Simulation summary

CH3C(CH)O on Mo(110) | rev-vdW-DF2 | total net Bader charge summed over the adsorbate atoms: -1.37 e | ΔΦ upon adsorption (1 adsorbate per 1.12 nm²): -0.38 eV | wavenumber of the stiffest harmonic adsorbate mode: 3031 cm-1
cyclo[C(C(CH2)2)CH(O)CHC(C)CHCH] adsorbed on Ru(0001) | rev-vdW-DF2 | total net Bader charge summed over the adsorbate atoms: -1.47 e | ΔΦ upon adsorption (1 adsorbate per 1.59 nm²): -0.60 eV | wavenumber of the stiffest harmonic adsorbate mode: 3083 cm-1
PO on Rh(211) | rev-vdW-DF2 | total net Bader charge summed over the adsorbate atoms: -0.17 e | ΔΦ upon adsorption (1 adsorbate per 1.07 nm²): 0.28 eV | wavenumber of the stiffest harmonic adsorbate mode: 980 cm-1
Al(NMe2)3 adsorbed on bare Ir(111), molecular adsorption, coverage 0.98 nm⁻² | r2SCAN+rVV10 | q_ads (Bader, net): 0.59 e | ΔΦ: -1.41 eV